| compound | space group | case | method | remark | result |
|---|---|---|---|---|---|
| (0001)-oriented wurtzite-phase ZnO, surface-hydroxylated to 5.6 bridging OH groups/nm² | - | surface Zn atom (bonded to 3 O, and to O of the adsorbate; 1.4 Å below the adsorbate-free surface's top heavy atom) beside the adsorbed product of the step O-SnMe(NMe2)2* + H2O → O-SnMe(NMe2)(OH)* + HNMe2 (earlier: SnMe(NMe2)3 binds at O-H and loses NMe2 as HNMe2), at a coverage of 0.92/nm² | r2SCAN ΔSCF on r2SCAN+rVV10 geometries | its lab check passed, but had no case like this; the slab has an unscreened polarization field; the product may have lower forms | final-state term of ΔEB(Zn 2p3/2) relative to the substrate peak 0.10 eV |
| interstitial F in amorphous In-Ga-Zn oxide (In:Ga:Zn = 3:1:2) | - | at a site where it rests at charge -1 as a fluoride ion, with F bonded to In at 2.18 Å, Ga at 2.32 Å, In at 2.34 Å, Zn at 2.50 Å, Fermi level at the conduction band minimum, against ½F2 | HSE06 hybrid DFT | a learned potential made the glass; not checked against measurements; one site in one model | charged-state formation energy (q = -1) -2.78 eV |
| aqueous conversion of [Hf(C4H3O5)(OH)(H2O)3] (distorted capped octahedral, singlet, ligand bound by 1 alcohol O and 2 carboxyl O) to [Hf(C4H4O5)(OH)2(H2O)] (octahedral, singlet, ligand bound by 1 alcohol OH and 2 carboxyl O, protonated at coordinated alcohol O) | - | balanced by liquid water; ligand, in any protonation state: L-malate | r2SCAN-D4/SMD//B3LYP-D4 with no outer waters | not checked against measurements | ΔG⦵ at 25 °C -5.4 kJ/mol |
| reaction MoO2Br2(g) + 5 Si2Cl6(g) + 2 H2(g) → MoSi2(s) + 1/2 SiBr4(g) + 15/2 SiCl4(g) + 2 H2O(g) | - | - | rev-vdW-DF2 | this method missed its lab check, putting depositions too far uphill | reaction energy (electronic) -2.62 eV; free energy change of the reaction at 200 °C, 1 bar of each gas -3.30 eV; free energy change of the reaction at 300 °C, 1 bar of each gas -3.48 eV; free energy change of the reaction at 400 °C, 1 bar of each gas -3.64 eV |
| Si dangling bond (backed by two O and one Si) with added OH near the interface of SiO2 on Si(111) | - | 1.4 Å into the a-SiO2 from interface 1 | HSE06 hybrid DFT | one site in one model | net spin moment, q = 0 0.00 μB |
| o-HfO2 | No. 29 | W incorporated on the Hf sublattice (WHf), charge -3, spin 1/2, about C1 symmetry, nucleus: Hf with 7 O at 2.06 to 2.20 Å, 3.48 Å from the atom with the most spin | HSE06 hybrid DFT | hardly checked against measurements for such a metal; the electron may be partly the host's own; the isotropic part lacks core polarization | Hf-177 isotropic HFCC 12.3 MHz; dipolar ¹⁷⁷Hf hyperfine coupling constant T (A∥ = a_iso + 2T) 0.39 MHz |
| TaB2 | P6/mmm | Sn on B's site | RPBE on r2SCAN geometries | not checked against measurements | solution energy of Sn relative to bulk Sn and bulk B 9.05 eV |
| CCHCHCHCCC* fragmentation step giving CCHCHCHC* + C2* on a RuAl(110) slab with an Al/Ru mixed termination | - | - | rev-vdW-DF2 | - | r‡(C–C), breaking bond 1.90 Å; absolute value of the transition-state imaginary frequency, frozen slab 405 cm^-1; transition-state net Bader charge of the adsorbate -2.35 e; zero-point energy contribution to the forward activation barrier -0.06 eV |